LAK predicts that TeAsI [Cm] (Pm order with 50% unlike pairs) (remark: doubtful: it includes the strain energy of another functional's geometry) has a ΔE vs. P21/m order of 20.89 meV atom⁻¹. r2SCAN meta-GGA gives Pd3Al [P63/mmc] an electronic density of states near the Fermi level (within about 0.2 eV) of 0.723 states/eV per atom. r2SCAN meta-GGA predicts that PbGe2Si3N8 [Pm] has an atomic volume of 12.1 A^3/atom. PBEsol+SOC gives SrFeAl2 [Cmcm] (remark: not the ground state) an electronic density of states near the Fermi level (within about 0.2 eV) of 1.120 states/eV per atom, a largest single-site spin moment (m_max) of 1.717 μB and a maximum on-site orbital magnetic moment (absolute value) of 0.114 μB.